DFT results

Within r2SCAN ΔSCF on r2SCAN+rVV10 geometries, a surface Ir atom (bonded to 9 Ir, and to N and Zr of the adsorbate; 0.2 Å above the adsorbate-free surface's top heavy atom; one of 2 alike) beside reacted ZrCp(NMe2)3 (split into C9H17N2Zr (on Ir) and C2H6N (on Ir)) on bare (111)-oriented iridium surface (surface coverage 0.98 nm⁻²) (remark: its lab check passed, but had no case like this; other products may be lower) is found to have a core-level Ir 4f7/2 binding energy (from the Fermi level, calibrated to one measured line) of 60.68 eV, a core-level Ir 4f7/2 binding-energy shift (relative to the substrate's own line) of -0.13 eV, an initial-state part of the Ir 4f7/2 shift (relative to the substrate's own line) of -0.25 eV and a final-state (screening) part of the Ir 4f7/2 shift (relative to the substrate's own line) of 0.12 eV.